{"formula": "TiPtCuIn intermetallic", "sg": "F4̄3m, no. 216", "case": "fixed TiNiCuIn cell", "xc": "r2SCAN", "remark": "without LO-TO splitting", "highest Γ-point phonon frequency [cm^-1]": 247}
{"formula": "Lu₁₀CuAu intermetallic", "sg": "I4/mmm, no. 139", "xc": "vdW-DF-C09", "DOS within ~0.4 eV of EF [states/eV per atom]": 1.287}
{"formula": "LiAg₃O₂ (lithium silver oxide)", "sg": "Pn3̄m, no. 224", "xc": "MS-PBEl", "DOS within ~0.4 eV of EF [states/eV per atom]": 0.517}
{"formula": "NbS (niobium sulfide)", "sg": "P6̄m2, no. 187", "case": "(101̄0) biaxial strain, ε = -1%", "xc": "rev-vdW-DF2", "remark": "without LO-TO splitting", "highest Γ-point phonon frequency [cm^-1]": 373}
{"formula": "CaTi₂Ir₂ intermetallic", "sg": "I4/mmm, no. 139", "xc": "PBEsol", "lowest optical-branch frequency at the BZ center (negative for an imaginary mode) [cm^-1]": 109.8}
{"formula": "Mg₂SiS₄", "sg": "I4̄2m, no. 121", "xc": "PBEsol", "lowest optical-branch frequency at the BZ center (negative for an imaginary mode) [cm^-1]": 93.29, "orientationally averaged electronic relative permittivity εr,∞": 4.343, "static refractive index n(0) averaged over directions": 2.084, "extraordinary minus ordinary refractive index": 0.005}
{"formula": "TaPd₂ intermetallic", "sg": "Cmcm, no. 63", "xc": "r2SCAN", "remark": "doubtful; without LO-TO splitting", "highest Γ-point phonon frequency [cm^-1]": 220}
{"formula": "InPb intermetallic", "sg": "P4/mmm, no. 123", "case": "fixed InSn cell", "xc": "AM05", "remark": "without LO-TO splitting", "highest Γ-point phonon frequency [cm^-1]": 97}
{"formula": "Fr₆S₂IBr", "sg": "P6̄m2, no. 187", "xc": "HSE12", "cell volume per atom [A^3/atom]": 56.3}
{"formula": "K2LiAlH6", "sg": "Fm-3m", "case": "at 1.5 GPa", "xc": "QSGW", "calculated smallest valence-to-conduction band gap at the same k-point [eV]": 6.395}
{"formula": "InGa2P2Sb", "sg": "Imm2", "xc": "vdW-DF3-opt1", "cell volume per atom [A^3/atom]": 24.7}
{"formula": "CsRb₄Cl₅ (cesium rubidium chloride)", "sg": "Immm, no. 71", "xc": "HSE12s", "incompressibility [GPa]": 15}
{"formula": "Hg₃CdS₃Te", "sg": "Pmn2₁, no. 31", "xc": "PBEsol", "remark": "without LO-TO splitting", "highest Γ-point phonon frequency [cm^-1]": 275}
{"formula": "IrAl7", "sg": "Pmmm", "xc": "PBEsol", "cell volume per atom [A^3/atom]": 15.2}
{"formula": "Ga₃Co₃Mn₃Nb₂Ta", "sg": "Imm2, no. 44", "xc": "r2SCAN", "ΔEf [eV per atom]": -0.17}
{"formula": "Co₄Al₃Ge (cobalt aluminum germanide)", "sg": "P4/mmm, no. 123", "case": "(001) biaxial strain, ε = -2%", "xc": "MACE-MPA-0 (machine-learned potential)", "E_strain [meV atom⁻¹]": 8.570, "mean biaxial stress (tension positive) [GPa]": -5.793}
{"formula": "Zr2BTe", "sg": "R-3m", "xc": "SOGGA", "cell volume per atom [A^3/atom]": 18.7}
{"formula": "AlGa₂P₂As", "sg": "P3m1, no. 156", "xc": "GFN1-xTB (tight binding)", "polycrystalline shear modulus in the Voigt-Reuss-Hill approximation [GPa]": 33.71, "Young's modulus (Voigt–Reuss–Hill average) [GPa]": 85.56, "C11 [GPa]": 112.9, "C12 [GPa]": 41.11, "C13 [GPa]": 32.00, "C33 [GPa]": 120.2}
{"formula": "Ta₄W intermetallic", "sg": "R3̄m, no. 166", "xc": "PBEsol", "cell volume per atom [A^3/atom]": 17.2}
{"formula": "HfTaAl intermetallic", "sg": "Ima2, no. 46", "xc": "PBEsol", "ΔEf [eV per atom]": -0.20}
{"formula": "Ta2Au", "sg": "I4/mcm", "xc": "r²SCAN+SOC", "DOS within ~0.2 eV of EF [states/eV per atom]": 0.692}
{"formula": "hexagonal WSi₂", "sg": "P6₂22, no. 180", "case": "(101̄0) biaxial strain, ε = +2%", "xc": "PBEsol", "E_strain [meV atom⁻¹]": 17.00, "mean biaxial stress (tension positive) [GPa]": 9.893}
{"formula": "Zr₆CB₅", "sg": "P4/mmm, no. 123", "case": "fixed Zr₆CN₅ cell", "xc": "r2SCAN", "ab-plane electron-phonon resistivity at room temperature [μΩ-cm]": 7.390, "e-ph resistivity at room temperature (I ∥ c) [μΩ-cm]": 10.30, "e-ph coupling constant": 0.424, "electron MFP at room temperature [nm]": 10.14}
{"formula": "BiBa₄AsO₈", "sg": "Cmmm, no. 65", "xc": "SevenNet-0+D3(BJ) (machine-learned potential)", "remark": "without LO-TO splitting", "highest Γ-point phonon frequency [cm^-1]": 597}